Simulation summary

crystal & system & method & remark & result \\
\hline
a-HfO$_2$ with 6.7 OH/nm² & etch step *Hf + *OH + HF(g) + H2O(g) → *Hf-F + H2O(g) + H2O(g) (HF turning OH into H2O, with H2O as the proton's relay), A = 1.19 nm² per surface cell & rev-vdW-DF2//r2SCAN+rVV10 & not checked against measurements; a better way to the gas may need less; one patch of a glass that a learned potential made; the barrier may be largely the molecule's release from another site & max_(i<j) (E$_j$ − E$_i$) along the reaction path, including desorption 1.02 eV \\
bare RuAl(110) & C atom (bonded to 3 H and C) of intact adsorbed acetylacetone (enol), coverage 1.00 per nm² & RPBE ΔSCF on r2SCAN+rVV10 geometries & its lab check passed, but had no case like this & C 1s BE (vs. E$_F$, one-point calibration to experiment) 284.84 eV \\
α-cristobalite SiO2(101) with 4.9 single silanols per nm² & gain peak (mostly the antisymmetric C-H stretch of CH3 bonded to N) in the infrared difference spectrum (after less before, reacting groups only, field normal to the surface, 20 cm-1 line width) of the step O-H* + Hf(NEtMe)4 → O-Hf(NEtMe)3* + HNEtMe, 1.6 nm² cell & r2SCAN+rVV10 & not checked against measurements; the product may have lower forms & IR intensity increase ΔI per cell, as one line of the same peak height 37 km/mol \\
amorphous InGaZnO4 & Ga atom (bonded to 5 O; 3.39 Å from the defect) at interstitial H (charge -1; as H on metal; nearest metals Ga at 1.7 Å, Zn at 1.7 Å, Ga at 3.0 Å, In at 3.3 Å and Ga at 3.4 Å) & r²SCAN & such values missed their lab check; a learned potential made the glass; the structure isn't a minimum in HSE06; usually not the lowest form at this charge & ⁷¹Ga quadrupole coupling constant (C_Q) 25.1 MHz; EFG asymmetry parameter η 0.21 \\
D0a Ni$_3$Nb & relaxed using the r2SCAN functional, a the shortest axis and b the longest & PBEsol + Boltzmann transport with a constant mean free path & the same calculation in r2SCAN missed its lab check; a component's sign depends on the scattering that is assumed; so anisotropic that a polycrystal's value can lie far from the mean & weak-field ordinary Hall coefficient at 295 K with the magnetic field along the a axis 1.87 ×10⁻¹⁰ m³/C; ordinary R$_H$ (B ∥ b, B → 0, 295 K) 3.78 ×10⁻¹⁰ m³/C; low-field ordinary Hall coeff. (295 K, B ∥ c, n-type negative) -0.347 ×10⁻¹⁰ m³/C; direction-averaged ordinary low-field Hall coefficient R$_H$ at 295 K (negative for electrons) 1.77 ×10⁻¹⁰ m³/C \\
dissociative attachment process e + RuOBr$_4$ → Br + RuOBr$_3$⁻ in the gas phase & - & r2SCAN-D4//ωB97X-D3(BJ) & not checked against measurements & thermochemical threshold at 0 K -2.12 eV \\
non-crystalline In–Ga–Zn oxide with [In]:[Ga]:[Zn] = 5:1:6 & In atom (bonded to 6 O; 3.86 Å from the defect) at an O vacancy holding two H (charge 0; as two H on metals; the missing O was bonded to 1 In, 1 Ga and 1 Zn; nearest metals Zn at 1.9 Å, Ga at 1.9 Å, In at 2.3 Å, Zn at 3.4 Å and Zn at 3.5 Å) & LAK on r2SCAN geometries & such values missed their lab check, which had only other elements; a learned potential made the glass & indium-115 quadrupolar coupling C_Q -103 MHz \\
single tungsten atom substituted into the molybdenum lattice 2.1 Å beneath the (110) face & - & r2SCAN+rVV10 on rescaled rev-vdW-DF2 geometries & the same calculation in rev-vdW-DF2 missed its lab check on pure metals & formation energy of substitutional W on the Mo site (referenced to the elemental solids) 0.01 eV; solute segregation energy (zero at the corresponding site 4.4 Å deep, negative where this site is more stable) 0.01 eV \\
amorphous HfO$_2$/amorphous Al$_2$O$_3$ heterostructure & O atom (bonded to 1 Al at 1.80 Å and 2 Hf at 2.00 to 2.28 Å; 4.4 Å from the defect's centre; 1.4 Å into the amorphous HfO2 from the interface) at an O vacancy (charge +2; 1.0 Å into the amorphous Al2O3 from the interface) in a stack & HSE06 ΔSCF & atoms' shifts narrowly missed their lab check; one small model of the interface; includes a wider rearrangement of the stack & O 1s core-level shift (CLS) referenced to the same atom in the defect-free cell 0.40 eV \\
the reaction CH3CCHCCH2* → CH2CCHCCH2* + H* on Sc/Si-terminated ScSi(010) (axes c < a < b) & - & r2SCAN+rVV10//rev-vdW-DF2 & not checked against measurements & reaction energy at infinite separation of the adsorbed species 0.09 eV \\
HNEt2 adsorbed on Si(100)-(2×1), with one Cl on each dimer atom & coverage 0.85 per nm², intact & r2SCAN+rVV10 & not checked against measurements & ΔE$_{ads}$ (negative means binding) -0.36 eV \\
(011) wall between head-to-tail 90° domains in the polar o-phase (Pca21) of ZrO$_2$ & a twin that exchanges b and c, by the operation (a,c,b) & HSE06 on r2SCAN+rVV10 geometries & not checked against measurements & calculated energy band gap (of a single domain, on the supercell's k-mesh) 5.5 eV; calculated energy band gap (with the walls, on the supercell's k-mesh) 5.5 eV; valence-band offset relative to a single domain 0.06 eV; conduction band minimum relative to that of a single domain -0.01 eV; size of the potential step across the wall 0.21 eV \\